DFT results

## AgSb2Br12 (P-1, No. 2), +1.2% biaxial strain in the (001) plane
HISS results
calculated band gap: 0.00 eV

## Ba2Al2O5 (P4/mmm, No. 123), on the lattice of Ba2Sc2O5
hybrid DFT (HSE06) results
calculated band gap: 2.25 eV